DFT (PBEsol) predicts that the (11-20) surface of CdAlSbSe (R3m) (19.5 Å film) has a surface energy σ of 0.46 J/m2.
r2SCAN meta-GGA gives a neutral vacant Ba site (site 2 of 2) in Ba3Ti2PbO9 (Amm2, No. 38) (30-site supercell) a net spin magnetisation per cell of 2 μ_B and a maximum spin magnetic moment on a single atom of 0.404 μ_B.